At the DFT-HSE06 level, YInS$_2$ (space group R$\bar{3}$m, No. 166) shows a calculated least direct gap of 2.62 eV. At the strained cells' stresses (r2SCAN+U+rVV10) level, strontium nickelate (space group C2/m, No. 12) (temperature: 600, bands: hse06, carriers: electrons, doping: 19) shows a longitudinal modulus, as AMSET was given it of 201 GPa. According to r2SCAN+rVV10, Tl$_4$BaS$_7$ (space group Pmn2$_1$, No. 31) has a shear modulus of 8 GPa and a Young's modulus of 21 GPa. According to r2SCAN+rVV10, the (201) surface of ZnAl6Si2 (space group C2/m) has a surface energy of 1.0 J/m2. According to DFT-HSE06, Y2Pt2O7 (space group Pnma) has a volume of 12 Å³/atom. According to r2SCAN+U, the (0001) surface plane of ScCrTeO$_6$ (space group P$\bar{3}$1c, No. 163) has an ionization energy of 7.2 eV. According to HSE06+D3, selenium disulphide (space group P$\bar{3}$m1, No. 164) has a calculated band gap of 1.1 eV. According to DFT-r2SCAN, the (1 1 1) surface plane of NbWTc$_2$ (space group Fm$\bar{3}$m, No. 225) has a surface energy of 3.0 J/m2.